Computed values

formula  symmetry  case  method  remark  result
BaIr2Ru  R3m  constrained to the BaIr2Ni lattice  hybrid DFT (HSE06)  -  density of states within about 0.2 eV of the Fermi level 0.915 states/eV per atom; mean Fermi velocity 3.393 10⁵ m/s
Pd2Ag2Zn  I4/mmm  -  hybrid DFT (HSE06)  -  density of states within about 0.2 eV of the Fermi level 0.201 states/eV per atom; shear modulus (Hill average) 43.88 GPa; Young's modulus (Hill average) 117.0 GPa; elastic constant C11 168.2 GPa; elastic constant C12 82.01 GPa; elastic constant C13 103.3 GPa
AlB2-type ZrB2  -  +4.5% [11-20]/[1-100] shear strain  TPSS  -  density of states within about 0.2 eV of the Fermi level 0.100 states/eV per atom; energy relative to the unstrained cell 17.11 meV/atom; shear stress 11.85 GPa
HfMoCN  Pmn2_1  -  hybrid DFT (HSE06)  -  density of states within about 0.2 eV of the Fermi level 0.428 states/eV per atom
MgCrTeO6  P312  -  DFT (PBEsol)  -  density of states within about 0.2 eV of the Fermi level 0.452 states/eV per atom; spin polarisation near the Fermi level 100 %; shear modulus (Hill average) 64.12 GPa; Young's modulus (Hill average) 165.0 GPa; elastic constant C11 279.7 GPa; elastic constant C12 137.2 GPa
A15 Cr3Si  -  (111) in-plane biaxial strain of -2%  BLYP  -  density of states within about 0.2 eV of the Fermi level 0.721 states/eV per atom; energy relative to the unstrained cell 12.75 meV/atom; mean in-plane stress, positive in tension -9.037 GPa
LaPdZnGe2  I-4m2  -  BEEF-vdW  -  density of states within about 0.2 eV of the Fermi level 0.276 states/eV per atom; shear modulus (Hill average) 42.08 GPa; Young's modulus (Hill average) 108.4 GPa; elastic constant C11 141.8 GPa; elastic constant C12 46.53 GPa; elastic constant C13 62.87 GPa
Sc2Ni2Ge  Immm  (010) in-plane biaxial strain of +2%  hybrid DFT (HSE06)  -  density of states within about 0.2 eV of the Fermi level 0.432 states/eV per atom; energy relative to the unstrained cell 8.636 meV/atom; mean in-plane stress, positive in tension 4.378 GPa
V3Al  Cmmm  -  DFT (PBEsol)  -  density of states within about 0.2 eV of the Fermi level 1.157 states/eV per atom; mean Fermi velocity 2.843 10⁵ m/s; Drude plasma energy (mean over directions) 4.863 eV; resistivity times mean free path, ρλ (mean over directions) 7.442 10⁻¹⁶ Ω m²
LuRh2PtB  P4/mmm  -  hybrid DFT (HSE06)  -  density of states within about 0.2 eV of the Fermi level 0.039 states/eV per atom
MgNb2B6  P6/mmm  -  DFT (r2SCAN)  -  density of states within about 0.2 eV of the Fermi level 0.152 states/eV per atom
TiMoRuPt  Ama2  -  DFT (r2SCAN)  -  density of states within about 0.2 eV of the Fermi level 0.883 states/eV per atom
Rh3Ag2Sb  P-3m1  -  optB86b-vdW  -  density of states within about 0.2 eV of the Fermi level 0.899 states/eV per atom
Zn2PS4  I-42m  constrained to the Cu2PS4 lattice  DFT (PBEsol)  -  density of states within about 0.2 eV of the Fermi level 0.399 states/eV per atom
MgAgAl4  C2/m  (001) in-plane biaxial strain of +0.8%  hybrid DFT (HSE06)  -  density of states within about 0.2 eV of the Fermi level 0.283 states/eV per atom; energy relative to the unstrained cell 0.802 meV/atom; mean in-plane stress, positive in tension 0.783 GPa
In3Se  R-3m  -  DFT (r2SCAN)  -  density of states within about 0.2 eV of the Fermi level 0.348 states/eV per atom; mean Fermi velocity 9.128 10⁵ m/s; Drude plasma energy (mean over directions) 5.652 eV; Drude plasma energy (in the basal plane) 5.659 eV; Drude plasma energy (along c) 5.636 eV; resistivity times mean free path, ρλ (mean over directions) 15.45 10⁻¹⁶ Ω m²
RuRh4Al5  P4/mmm  -  r2SCAN+rVV10  -  density of states within about 0.2 eV of the Fermi level 0.219 states/eV per atom
ZnLa2N2  I4/mmm  constrained to the MgLa2N2 lattice  DFT (r2SCAN)  -  density of states within about 0.2 eV of the Fermi level 0.281 states/eV per atom; Drude plasma energy (mean over directions) 3.383 eV; Drude plasma energy (in the basal plane) 2.592 eV; Drude plasma energy (along c) 4.572 eV; resistivity times mean free path, ρλ (mean over directions) 24.69 10⁻¹⁶ Ω m²; resistivity times mean free path, ρλ (in the basal plane) 36.48 10⁻¹⁶ Ω m²
ZrTi2AgN  P4/mmm  [110] axis strained uniaxially by +2%  hybrid DFT (HSE06)  -  density of states within about 0.2 eV of the Fermi level 0.455 states/eV per atom; energy relative to the unstrained cell 4.718 meV/atom; uniaxial stress, positive in tension 5.175 GPa
MnGa  P2_13  external pressure of 10 GPa  hybrid DFT (HSE06)  -  density of states within about 0.2 eV of the Fermi level 0.516 states/eV per atom; spin polarisation near the Fermi level -60.68 %; largest spin moment on one atom 3.721 μB
Sr2RuHgO6  C2/m  constrained to the Sr2RuZnO6 lattice  DFT (r2SCAN)  -  density of states within about 0.2 eV of the Fermi level 0.356 states/eV per atom; spin polarisation near the Fermi level 89.19 %; largest spin moment on one atom 1.233 μB
TiVMo2O6  R3  -  vdW-DF-C09  doubtful  density of states within about 0.2 eV of the Fermi level 0.469 states/eV per atom; spin polarisation near the Fermi level -64.66 %; largest spin moment on one atom 1.438 μB
ZrTiNbN3  Imm2  -  DFT (LDA)  -  density of states within about 0.2 eV of the Fermi level 0.392 states/eV per atom
Ti2V3CN4  P-6m2  constrained to the Ti2Nb3CN4 lattice  DFT (r2SCAN)  -  density of states within about 0.2 eV of the Fermi level 0.504 states/eV per atom; spin polarisation near the Fermi level 34.72 %; largest spin moment on one atom 0.462 μB